Simulation summary

the niobium vanadium arsenide NbVAs4 (space group Cm, monoclinic) was studied in WC, where its calculated band-gap energy equals 0.00 eV.
BNbO4 (space group I41/amd) was studied in DFT-LDA, where its calculated band-gap energy equals 2.74 eV.
Within optB86b-vdW, the platinum germanide PtGe2 (space group Pnnm, orthorhombic) (remark: doubtful: it includes the strain energy of another functional's geometry) is found to have a formation energy per atom of -0.35 eV atom⁻¹.
Within PW91, the (11-20) surface plane of InScNBi (space group P3m1, trigonal) (3.6 Å thick film) (remark: doubtful: the cells may differ in a second way, such as a distortion that only some of them made, so their differences needn't come from the stated change) is found to have a work function of 3.83 eV.
A neutral aluminum-site vacancy (V_{Al}) in indium aluminum nitride In2AlN3 (space group Cmc21, orthorhombic) (24 atoms per supercell) was studied in r2SCAN meta-GGA, where its net spin magnetization integrated over the cell equals 3 μB and its maximum site-projected spin moment equals 0.541 μB.
ordered In0.75Ga0.25S (space group Pm, monoclinic) was studied in PBE+D3(BJ) (remark: doubtful), where its ε∞ (isotropic average) equals 7.099.
Within DFT (PBEsol), the (11-20) surface of InGaAlP3 (space group P3m1) (7.9 Å film) is found to have an average distance from each atom to its closest neighbor of 2.365 Å, a vertical distance between the film's topmost and bottommost nuclei of 6.777 Å and a shortest interatomic contact of 2.323 Å.
Within DFT (PBE), LiCuO (space group C2/m) is found to have a unit cell dimension a of 6.019 Å, a unit cell dimension b of 5.993 Å and a cell length c of 8.472 Å.